First-principles data

With r²SCAN, we obtain for amorphous InGaZnO₄ with an O vacancy, quenched at a rate of 270 K/ps (N = 168 atoms, sample 1) (remark: a learned potential made the glass; not checked against measurements) an average site energy over all O sites, referenced to the lowest-energy configuration found, q = +2, local relaxation only of 1.55 eV and a standard deviation of the energy over all oxygen sites, charge +2, each only locally relaxed of 0.65 eV.